Simulation summary

Compound & Space group & Case & Method & Result \\
\hline
cubic CaPd$_{3}$V$_{4}$O$_{12}$ & #204 & point defect Ga$_{\mathrm{V}}$, 1 in 8 & PBEsol & mean density of states in a window of roughly ±0.4 eV centred on E$_{F}$ 0.466 states/eV per atom; spin polarization around the Fermi energy 41.28 %; net magnetic moment of the simulation cell (spin only) 5.752 Bohr magnetons; largest single-site spin moment (m$_{max}$) 0.803 Bohr magnetons \\
monoclinic Ru$_{2}$O$_{5}$ & #15 & point defect C$_{\mathrm{O}}$ (site 3 of 3), 1 in 20 & PBEsol & mean density of states in a window of roughly ±0.4 eV centred on E$_{F}$ 0.593 states/eV per atom \\
Ag6ZnSn2 & Immm & - & HSE03 & mean density of states in a window of roughly ±0.4 eV centred on E$_{F}$ 0.298 states/eV per atom \\
trigonal In$_{2}$GaTe$_{3}$ & #164 & - & r2SCAN & mean density of states in a window of roughly ±0.4 eV centred on E$_{F}$ 0.425 states/eV per atom \\
orthorhombic Ta$_{3}$MoSi$_{2}$ & #42 & neutral point defect H$_{\mathrm{i}}$, 36-atom cell & r2SCAN+SOC & mean density of states in a window of roughly ±0.4 eV centred on E$_{F}$ 0.595 states/eV per atom \\
cubic Zr$_{4}$Ni$_{7}$Ge$_{6}$ & #229 & neutral point defect Zr$_{\mathrm{Ni}}$ (4-fold site), 34-atom cell & HSE06 & mean density of states in a window of roughly ±0.4 eV centred on E$_{F}$ 0.548 states/eV per atom \\
hexagonal La$_{2}$AuZnSi$_{2}$ & #187 & neutral point defect V$_{\mathrm{La}}$, 24-atom cell & HSE06 & mean density of states in a window of roughly ±0.4 eV centred on E$_{F}$ 0.366 states/eV per atom \\
tetragonal Ba$_{2}$Pd$_{4}$ZnAs$_{3}$ & #115 & - & optB88-vdW & mean density of states in a window of roughly ±0.4 eV centred on E$_{F}$ 0.501 states/eV per atom \\